crystal & symmetry & functional & result \\
\hline
Ag2HfF7 & C2/c & HSE06 & magnitude of the largest Ag magnetic moment within atomic spheres 0.32 Bohr magnetons; magnitude of the largest F magnetic moment within atomic spheres 0.18 Bohr magnetons \\
F6 Na1 Rb2 W1 & Fm$\bar{3}$m, No. 225 & HSE06 & magnitude of the largest W magnetic moment within atomic spheres 1.49 Bohr magnetons \\